The reaction Al* + 3 F* + 2 SiBr4(g) → Al vacancy + AlFBr2(g) + 2 SiFBr3(g) at a top Al atom (originally bonded to 3 F and 3 O) on fluorinated α-Al2O3(0001), θ(F) = 10.2 nm⁻² (1.37 nm² cell of a rebuilt version of the surface) was studied in HSE06-D3(BJ)//r2SCAN+rVV10 (remark: r2SCAN+rVV10 missed its lab check on which materials etch; the starting site has a lower form; the surface has many rebuilt forms, and lower ones may exist), where its overall reaction energy, normalised to the number of atoms removed equals 4.00 eV.